NaNiMnSe3 (space group P21/m) / HSE06 / calculated E_g: 0.00 eV
C6H5ClN2O2 (space group No. 2) / HSE06 / calculated E_g: 2.77 eV
KTaS5 (space group P21/c) / HSE06 / calculated E_g: 2.43 eV
C8H13NO5S (space group Cmc21) / HSE06 / calculated E_g: 4.88 eV
C42H18F8O4 (space group No. 2) / HSE06 / calculated E_g: 1.64 eV
C8H9NO2S (space group No. 2) / HSE06 / calculated E_g: 4.20 eV
Ba6CoCu7O24Sr2 (space group No. 25) / r2SCAN / calculated E_g: 0.00 eV
Ag2Br6CaHg (space group No. 146) / HSE06 / calculated E_g: 2.17 eV
Br12MnY7 (space group No. 148) / r2SCAN+rVV10 / calculated E_g: 0.40 eV
ClF2NaSn (space group No. 11) / HSE06 / calculated E_g: 4.50 eV
AsLi2MnO6 (space group No. 5) / r2SCAN+U / calculated E_g: 0.00 eV
IO4SrTc (space group No. 12) / r2SCAN+rVV10 / calculated E_g: 1.52 eV
Pu3S8ScTl3 (space group No. 166) / HSE06 / calculated E_g: 0.00 eV
CoF6LiTl2 (space group No. 71) / HSE06 / calculated E_g: 1.97 eV
PaS6Sc2Tl2 (space group No. 12) / HSE06 / calculated E_g: 1.68 eV
CoO2S2Sr2Zn (space group No. 156) / HSE06 / calculated E_g: 3.51 eV